DFT results

cubic MnLiN in F-43m, No. 216 | r²SCAN | heat of formation: -0.48 eV per atom
corundum-type vanadium sesquioxide in R-3c, No. 167 | r²SCAN | site magnetic moment (max.): 1.37 μB | J_s: 0.00 T [lab value: ordered moment = 1.2 μB (for V)]
ZnBe2N2 in P42/nmc | r²SCAN | atomic volume: 8.4 Å³ per atom
monoclinic TlP4F in P21/m, No. 11 | r2SCAN+rVV10 | bulk elastic modulus: 32 GPa
rhombohedral CrCsTe2 in R-3m, No. 166 | r2SCAN+rVV10 | calculated density: 5.68 g/cm3 | ΔE vs. competing phases: -11 meV per atom | E_coh per atom: 3.18 eV per atom
cubic PbCe3B in Pm-3m, No. 221 | GGA-PBE | calculated density: 7.90 g/cm3 | ΔE vs. competing phases: 132 meV per atom | E_coh per atom: 4.70 eV per atom | density of states at the Fermi level: 2.54 per eV per atom
monoclinic RbGe3AsS5 in C2, No. 5 | r2SCAN+rVV10 | net magnetization: 0.00 μB per atom
triclinic Ge2H3ICl2 in P1, No. 1 | rev-vdW-DF2 | heat of formation: -0.31 eV per atom